compound & case & method & remark & result \\
\hline
isolated system of one neutral helium atom and one neutral technetium atom & lowest unrestricted SCF solution located & scalar-relativistic LDA & unlike r2SCAN's & net number of unpaired spins (1.6 Å apart) 3 \\
β-silicon nitride & Ir substituting for Si, N↑ − N↓ equivalent to 0 μB at q = -3 and 1 μB at q = -4 & r2SCAN meta-GGA & an unsure charge correction; this method missed its lab check & transition level above valence band (-3/-4) 3.69 eV; transition level below conduction band (-3/-4) 1.30 eV \\